DFT results

[DFT-r2SCAN] MnIr5 (space group P2/m): shear modulus = 195 GPa, Young's modulus = 484 GPa
[DFT-r2SCAN] (103) NaCoGa6 surface (space group P4/mmm, tetragonal), spin polarization neglected: surface energy = 0.84 J/m²